When Al2Ga3InP6 in R3, No. 146 is calculated with DFT (PBEsol), the formation energy from the elements is -0.41 eV/atom.